First-principles data

r2SCAN gives Ca₂MoAgO₆ in C2/m, no. 12 a mean distance from Ca to its 5 nearest neighbours of 2.354 Å.